Computed values

* Co (Fm3̄m), pair of N atoms occupying interstitial sites, 108-site supercell, N–N distance 4.96 Å, no shared host neighbors, each N coordinated by 6 Co: RPBE on rescaled r2SCAN geometries (remark: not checked against measurements) E_bind (> 0 attractive, < 0 repulsive) -0.005 eV